Computed values

Within rSCAN, TaTi2ZrGe2 in P4mm (remark: doubtful: it includes the strain energy of another functional's geometry) is found to have a formation enthalpy of -0.64 eV/atom.